[r2SCAN meta-GGA] MnN2Ti (space group #156): magnetic moment = 0.00 μB per atom
[r²SCAN+U] LiMg2MnO4 (space group #74): magnetic moment = 0.50 μB per atom
[r2SCAN meta-GGA] CaO3V (space group #15): magnetic moment = 0.00 μB per atom
[r2SCAN meta-GGA] CaF2-type CoSi2: magnetic moment = 0.00 μB per atom
[r²SCAN+rVV10] NaBiTi2O6 (space group Amm2): magnetic moment = 0.00 μB per atom
[r²SCAN+U] beta-NiO4U: magnetic moment = 0.00 μB per atom
[HSEsol] CdKSb (space group #187): magnetic moment = 0.00 μB per atom
[r²SCAN+U] F12K2Ni3 (space group #115) (remark: the magnetic order is undecided): magnetic moment = 0.17 μB per atom
[r²SCAN+rVV10] TlPb3Cl9 (space group Pm-3m): magnetic moment = 0.00 μB per atom
[DFT (PBE)] La2Ni2O5 (space group #84): magnetic moment = 0.00 μB per atom
[r²SCAN+rVV10] NaY2CuTe4 (space group R3m): magnetic moment = 0.00 μB per atom
[r2SCAN meta-GGA] Mn2O6V (space group #136): magnetic moment = 0.00 μB per atom
[r2SCAN meta-GGA] LiLuSn (space group #216): magnetic moment = 0.00 μB per atom
[r²SCAN+rVV10] CdSe4SiTl2 (space group #121): magnetic moment = 0.00 μB per atom
[r2SCAN meta-GGA] BaO4Ru (space group #121): magnetic moment = 0.00 μB per atom
[r²SCAN+rVV10] Al2HgTe4 (space group #64): magnetic moment = 0.00 μB per atom